Simulation summary

[r2SCAN+rVV10] hydroxylated alpha-Al2O3 (0001) surface with 15.3 bridging OH groups per square nanometre, reaction O-H* + Mn(EtCp)2 → O-Mn(EtCp)* + EtCpH (first ligand exchange), 1.37 nm² supercell: d_Mn-O (new bond, final state) = 2.19 Å